## Nb at the (11-22)[1-100] symmetric tilt grain boundary in hcp Ru, substituting for Ru 1.2 Å from the boundary plane, one solute atom per 0.95 nm²
r²SCAN results
remark: this method missed its lab check
E_seg relative to a substitutional site in bulk Ru (negative if bound): -0.17 eV

## In at the coincidence-site interface formed by Ru(0001) and low (α) quartz SiO2(0001) with O termination, one solute atom per 0.82 nm², matched at 13:4 surface cells, rotated by 13.9°, SiO2 strained by -0.9% and -0.9%
GGA-PBEsol results
remark: not checked against measurements; an idealized interface, with no sites tried inside the SiO2
energy change on moving the solute from a substitutional site in bulk Ru to the most stable segregation site: -1.76 eV